PBEsol gives a (001) film of Cu3Al2 (about 10 Å thick ({103} on the underlying tetragonal axes), with Co for the outermost Al) a work function Φ of 4.64 eV.